Calculated properties

Ag₃Al(100) surface (space group C2/m), 4.0 Å thick film | hybrid DFT (HSE06) (remark: doubtful: it includes the strain energy of another functional's geometry) | surface energy: 0.90 J/m2
Pt₂NiCu₃(001) surface (space group I4₁/amd), 22.0 Å thick film | r²SCAN+rVV10 | work function: 5.35 eV
RuN2 (space group Pnnm), Cl substituting for N, 1 in 16 | r²SCAN+rVV10 | density of states within about 0.4 eV of the Fermi level: 0.384 states/eV per atom
SiO₂ (space group P1), Sn incorporated on the Si sublattice (Sn_Si) (site 1 of 4), 1-in-16 replacement | DD-r²SCANH | calculated widest gap near the Fermi level: 10.04 eV | calculated gap between filled and empty levels: 10.04 eV; vs experiment: undoped SiO2 (amorphous, fused silica): band gap 9.0 eV (298 K)
ScSe₂(001) surface (space group C2/m), 15.7 Å thick film | DFT-PBEsol | electron affinity: 4.41 eV
Sc₃Rh₂Ag (space group P4/mmm), neutral vacancy on the Rh sublattice (V_Rh), 24-atom cell, μi = μi(pure element) | DFT (r2SCAN) (remark: doubtful) | defect formation energy: 2.66 eV
LaZnHfAs₃ (space group P2₁/m), neutral Zn-on-As antisite defect (Zn_As) (next to 1 Hf, 2 La and 3 Zn), 24-atom simulation cell | DFT-PBEsol | density of states within about 0.4 eV of the Fermi level: 0.265 states/eV per atom
ordered V₃W₀.₅Mo₀.₅ (space group P4/mmm), neutral vacancy on the vanadium sublattice (v_V) (site 2 of 3), 32-atom simulation cell | TM | density of states within about 0.4 eV of the Fermi level: 1.367 states/eV per atom
LaAgAsF, (100) film, about 8 Å thick (on the ordered crystal's own axes) | HISS | ionization energy: 3.98 eV
Mg₂Pb₅S₅Se₂ (space group Cm), Te incorporated on the S sublattice (Te_S) (site 5 of 5), 1-in-15 replacement | PET-OMat-S (machine-learned potential) | substitution energy: 0.70 eV
MnFe₂Ni (space group P3m1), neutral Fe-on-Ni antisite defect (Fe_Ni), 36-atom simulation cell | DFT (r2SCAN) | net spin moment of the cell: 93 μB | largest spin moment on one atom: 3.634 μB
Rb2TeO2F4 (space group I4/m), Sr substituting for Rb, 1 in 8 | DFT (r2SCAN) | lattice constant a: 5.925 Å | lattice constant c: 9.623 Å | mean distance from the doped site to its 8 nearest neighbours: 2.694 Å | change in volume per atom: -2.066 %
AgCd₂AlO₄ (space group I-42m) | MACE-MPA-0 (machine-learned potential) | energy of formation: -1.58 eV/atom
CsAuF₆(11-20) surface (space group R-3), 8.0 Å thick film | hybrid DFT (HSE06) | electron affinity: 5.67 eV
HP3-SiS₂, Cu incorporated on the Si sublattice (Cu_Si), 1-in-8 replacement | SCAN | net spin moment of the cell: 1 μB | largest spin moment on one atom: 0.159 μB
YAgS₂(11-20) surface (space group P3m1), 8.0 Å thick film | hybrid DFT (HSE06) | ionization energy: 5.82 eV